DFT results

Crystal & System & Functional & Boron-11 quadrupole coupling constant (QCC) [MHz] & Voronoi spin population of the atom [electrons] \\
\hline
zinc-blende BN & B vacancy (VB), charge 0, spin 3/2, about Td symmetry, nucleus: B with 4 N at 1.56 Å, 2.97 Å from the atom with the most spin, mean of 6 alike & r²SCAN on HSE06 geometries & -0.03 & -0.001 \\